We ran GGA-PBEsol on the band of the rock of CH3 bonded to Si (mixed with the antisymmetric Si-C stretch of CH3 bonded to Si; the 3rd highest in wavenumber of 3 such; one mode per cell) at the reacting site after the step O-H* + SiMe3(OMe) → O-SiMe2(OMe)* + CH4 on amorphous SiO2 with 4.1 OH per nm² (1.5 nm² cell) (remark: not checked against measurements; one small patch, and a learned potential made the glass; the product may have lower forms) and found that its infrared intensity per cell for polarization perpendicular to the surface is 3.4 km/mol.
When a Si vacancy (charge -1; spin moment 1 μB; 0.7 Å into the Si0.5Ge0.5 from the interface; nearest its centre are Si at 2.0 Å, Si at 2.0 Å and Ge at 2.0 Å) in a stack of coherently strained Si$_{0.5}$Ge$_{0.5}$ on (001) silicon is calculated with PBEsol on HSE06 geometries (remark: atoms' shifts narrowly missed their lab check; one small model of the interface), the defect-induced initial-state Si 2p binding-energy shift averaged over 4 atoms 3.8 Å from the defect center is -0.23 eV, the defect-induced initial-state Si 2p binding-energy shift averaged over 3 atoms 3.9 Å from the defect center is -0.34 eV, the defect-induced initial-state Ge 2p CLS of a single atom at 3.9 Å from the centre of the defect is -0.33 eV and the defect-induced initial-state Si 2p CLS of a single atom at 4.5 Å from the centre of the defect is -0.19 eV.
We ran G0W0@ωB97X-D3(BJ)//ωB97X-D3(BJ) on gaseous MoCp(allyl)(CO)2 (name: (allyl)dicarbonyl(cyclopentadienyl)molybdenum) (remark: not checked against measurements) and found that its binding energy of the occupied level numbered 13 from the HOMO, degenerate sets counted once is 15.0 eV, its binding energy of the occupied level numbered 14 from the HOMO, degenerate sets counted once is 15.0 eV, its binding energy of the occupied level numbered 15 from the HOMO, degenerate sets counted once is 16.2 eV, its binding energy of the occupied level numbered 16 from the HOMO, degenerate sets counted once is 17.6 eV, its binding energy of the occupied level numbered 17 from the HOMO, degenerate sets counted once is 17.9 eV and its binding energy of the occupied level numbered 18 from the HOMO, degenerate sets counted once is 18.5 eV.
When the reaction SiCl* + H* → HCl* + Si* on Ni-terminated δ-Ni2Si(100) (axes b < a < c) precovered with 15.3 Si per nm² (1.05 nm² cell) is calculated with optB88-vdW//rev-vdW-DF2 (remark: the same calculation in rev-vdW-DF2 missed its lab check on clean surfaces' barriers; the surface itself rearranges; the barrier may be too high, as the path starts above the reactants' lowest state), the activation barrier from reactants adsorbed at infinite separation is 1.83 eV.
When the reaction H2O* + O* → 2 OH* on Rh(111) precovered with 11.9 O per nm² (1.01 nm² cell) is calculated with RPBE//rev-vdW-DF2 (remark: not checked against measurements), the reaction energy E$_{rxn}$, non-interacting separate adsorbates is 0.80 eV.
We ran RPBE on r²SCAN geometries on an extra Ga atom in amorphous Ru72B28 (relaxed from the largest voids, mean over sites) (remark: not checked against measurements; a learned potential made the glass; other atoms move most in some hops) and found that its E$_{sol}$(TS) of the lowest-barrier hop, ref. bulk Ga is 1.73 eV.
We ran HSE06 ΔSCF on r²SCAN+rVV10 geometries on a C atom (in C5H2F6O2; bonded to O and 2 C) of reacted hexafluoroacetylacetone (enol) (inserted into a surface Si-Si bond) on F-terminated Si(100)-(2×1) (one F per dimer atom) (coverage 0.85 per nm²) (remark: its lab check passed, but had no case like this; other products may be lower) and found that its C 1s core ionization energy (relative to the vacuum level of the surface with no adsorbate, calibrated using one experimental peak) is 292.65 eV.
When the band of the N-H stretch of weakly hydrogen-bonded NH2 bonded to Hf and Si (the lower in wavenumber of 2 such; one mode per cell) at the reacting site after the step N-H* + HfI4 → N-HfI3* + HI on β-Si$_3$N$_4$(0001) (NH$_2$: 6.0 nm⁻², NH: 6.0 nm⁻²) (1.5 nm² cell) is calculated with r²SCAN+rVV10 (remark: such values missed their lab check in r2SCAN+rVV10; the product may have lower forms), the harmonic vibrational frequency is 3275 cm-1 and the harmonic wavenumber ν̃ of the deuterated analogue (D instead of H) is 2382 cm-1.